PBEsol on rescaled r²SCAN geometries predicts that a free-standing 1.13 nm thick (10-11) film of TaSi2 in P6222 (29 atomic layers, both faces Si-terminated and cut 0.67 Å above the next Si layer) (remark: this method missed its lab check on elements' work functions) has a WF of 5.13 eV.
rev-vdW-DF2 gives an adlayer of AlF on the Al termination of Ni2Al3(10-11) (slab cell with a surface area of 1.21 nm²) (remark: lies above a mixture of thinner and denser layers in rev-vdW-DF2) a WF at 2.5 per nm² of 4.56 eV, an average Bader charge per adsorbate at a coverage of 2.5 nm⁻² of -0.15 e, a WF at 4.1 per nm² of 5.17 eV, an average Bader charge per adsorbate at a coverage of 4.1 nm⁻² of -0.24 e and a WF at 6.6 per nm² of 4.56 eV.